Simulation summary

Calculations on the (100) surface plane of PdLiH3 (space group Pm-3m) with r2SCAN yield a work function φ of 3.6 eV.
Calculations on Bi2Ge2S5 (space group P-3m1) with r2SCAN+D4 yield a V/N of 24 Å³/atom.
Calculations on rock-salt manganese mononitride with PBEsol+DMFT at 600 K yield a relative DMFT spectral weight of the magnetic ions at the poorer gap edge (taken as 0 for no gap or a gap set by a wide band) of 0.00 % and a DMFT average long-lived local moment per Mn atom of 3.71 Bohr magnetons.
Calculations on Mo2CuO7 (space group P2/c) with r2SCAN+U+rVV10 yield a ρ_calc of 4.12 g/cc and an energy relative to competing phases of 88 meV/atom.
With G₀W₀@HSE06, we obtain for AlZnSbTe (space group P3m1) a minimum direct G0W0 band gap (HSE06 starting point) of 1.83 eV and an excess of the smallest direct quasiparticle bandgap over the fundamental one in one-shot GW from HSE06 of 0.00 eV.
With r2SCAN, we obtain for ScSrGe (space group I4/mmm) (nonmagnetic calculation) a shear modulus of 38.5 GPa and an elastic modulus of 90 GPa.
With r2SCAN, we obtain for the (001) surface plane of cementite-type tricobalt carbide a γ_surf of 2.2 J/m2.
Calculations on spinel Cu2GeO4 with r2SCAN+U yield a K_0 of 122 GPa.